Q: What does DFT-LDA give for ZrNi4P2 in No. 136?
A: The mean density of states in a window of roughly ±0.4 eV centred on EF is 0.712 states/eV per atom.